DFT results

Calculations on aqueous [Mn(C4H5O6)(H2O)4]⁺ (octahedral, sextet, ligand bound by 1 alcohol OH and 1 carboxyl O, protonated at alcohol O, carboxyl O and coordinated alcohol O; ligand, in any protonation state: L-tartrate) with B3LYP-D4/C-PCM with no outer waters yield an O–H bond length for the most positively charged H of 0.971 Å, a zero-point energy of 524.5 kJ mol⁻¹ and a coordination number of manganese of 6. With B3LYP-D4/C-PCM with no outer waters, we obtain for the uncharged aqueous species [Zr(C4H5NO4)(OH)2(H2O)2] (distorted pentagonal bipyramidal, singlet, ligand bound by 1 amine N and 2 carboxyl O; ligand, in any protonation state: L-aspartate) an O–H bond length for the most positively charged H of 0.972 Å, a zero-point energy of 463.0 kJ mol⁻¹ and a coordination number of zirconium of 7. Calculations on the monoanion [Ge(C2H3O2)2(OH)3]⁻ in water solution (trigonal bipyramidal, singlet, ligand bound by 2 carboxyl O; ligand, in any protonation state: acetate) with B3LYP-D4/C-PCM with no outer waters yield an O–H bond length for the most positively charged H of 0.970 Å, a zero-point energy of 376.6 kJ mol⁻¹ and a coordination number of germanium of 5. With B3LYP-D4/C-PCM with no outer waters, we obtain for the monocation [Ce(C7H4O3)(H2O)6]⁺ in water solution (square antiprismatic, doublet, ligand bound by 1 carboxyl O and 1 phenolic O; ligand, in any protonation state: salicylate) an O–H bond length for the most positively charged H of 0.970 Å, a zero-point energy of 620.4 kJ mol⁻¹ and a coordination number of cerium of 8. With B3LYP-D4/C-PCM with no outer waters, we obtain for the monoanion [As(C2H4NO2)(OH)3]⁻ in water solution (seesaw, singlet, ligand bound by 1 amine N; ligand, in any protonation state: glycinate) an O–H bond length for the most positively charged H of 0.971 Å, a zero-point energy of 285.1 kJ mol⁻¹ and a coordination number of arsenic of 4. Calculations on Hf(H3SiO4)2(OH)4²⁻ (aq) (octahedral, singlet, ligand bound by 2 O, protonated at O ×6; ligand, in any protonation state: silicate) with B3LYP-D4/C-PCM with no outer waters yield an O–H bond length for the most positively charged H of 0.968 Å, a zero-point energy of 381.2 kJ mol⁻¹ and a coordination number of hafnium of 6. Calculations on aqueous [Ge(C7H4O3)(OH)3]⁻ (trigonal bipyramidal, singlet, ligand bound by 1 carboxyl O and 1 phenolic O; ligand, in any protonation state: salicylate) with B3LYP-D4/C-PCM with no outer waters yield an O–H bond length for the most positively charged H of 0.970 Å, a zero-point energy of 364.5 kJ mol⁻¹ and a coordination number of germanium of 5. Calculations on aqueous [Cr(HSO4)(H2O)5]²⁺ (octahedral, quartet, ligand bound by 1 sulfuryl O, protonated at sulfuryl O; ligand, in any protonation state: sulfate) with B3LYP-D4/C-PCM with no outer waters yield an O–H bond length for the most positively charged H of 0.976 Å, a zero-point energy of 414.2 kJ mol⁻¹ and a coordination number of chromium of 6. With B3LYP-D4/C-PCM with no outer waters, we obtain for the uncharged aqueous species [Hf(C4H6NO4)(OH)3(H2O)2] (distorted octahedral, singlet, ligand bound by 1 carboxyl O, protonated at amine N; ligand, in any protonation state: L-aspartate) an O–H bond length for the most positively charged H of 0.970 Å, a zero-point energy of 525.2 kJ mol⁻¹ and a coordination number of hafnium of 6. Calculations on [Ru(C6H5N3)2(H2O)4]³⁺ dissolved in water (octahedral, doublet, ligand bound by 2 ring N, protonated at ring N ×2; ligand, in any protonation state: benzotriazole) with B3LYP-D4/C-PCM with no outer waters yield an O–H bond length for the most positively charged H of 0.973 Å, a zero-point energy of 849.2 kJ mol⁻¹ and a coordination number of ruthenium of 6. Calculations on Ti(C2H5NO2)(OH)(H2O)4²⁺ (aq) (octahedral, doublet, ligand bound by 1 carboxyl O, protonated at amine N; ligand, in any protonation state: glycinate) with B3LYP-D4/C-PCM with no outer waters yield an O–H bond length for the most positively charged H of 0.971 Å, a zero-point energy of 507.2 kJ mol⁻¹ and a coordination number of titanium of 6. With B3LYP-D4/C-PCM with no outer waters, we obtain for the uncharged aqueous species [Al(C10H13N2O8)(H2O)] (octahedral, singlet, ligand bound by 2 amine N and 3 carboxyl O, protonated at carboxyl O; ligand, in any protonation state: ethylenediaminetetraacetate) an O–H bond length for the most positively charged H of 0.972 Å, a zero-point energy of 734.6 kJ mol⁻¹ and a coordination number of aluminum of 6.